a-In–Ga–Zn–O with cation ratio In:Ga:Zn = 1:1:4, O atom (bonded to 4 Zn; 3.05 Å from the defect) at an O vacancy (charge +2; the missing O was bonded to 4 Zn; nearest metals Zn at 2.0 Å, Zn at 2.1 Å, Zn at 2.2 Å, Zn at 2.8 Å and Zn at 3.3 Å) by HSE06 on r2SCAN geometries (remark: such values missed their lab check; a learned potential made the glass) -> oxygen-17 quadrupolar coupling C_Q 2.66 MHz